{"compound": "Pr2Ni2Pb", "space_group": "Cmmm, no. 65", "system": "(010) slab", "method": "RPA, on RPBE's structures", "adsorption energy of H in the RPA [eV]": -0.60, "adsorption energy of CO in the RPA [eV]": -1.53, "adsorption energy of H less that of CO in the RPA [eV]": 0.93}